1. initially bare α-Al2O3(0001), after replacing 7.3 O per nm² by 2 F each, 1.37 nm² cell: HSE06//r2SCAN+rVV10 (remark: a rebuilt layer, which a real surface needn't reach) conduction band minimum of the slab's upper half relative to vacuum -2.12 eV